DFT results

formula, system, functional, V-Cl internuclear distance for the bond broken in going from reactants to products [Å], V–Cl Mayer BO (bond cleaved in the reaction), d(Si–Cl) for the bond formed by the reaction [Å], MBO of the Si–Cl bond that forms in the reaction
post-reaction complex of the abstraction VOCl₃ + SiH₃ → VOCl₂ + SiH₃Cl in the gas phase, doublet, ωB97X-D3(BJ), 2.42, 0.46, 2.13, 0.88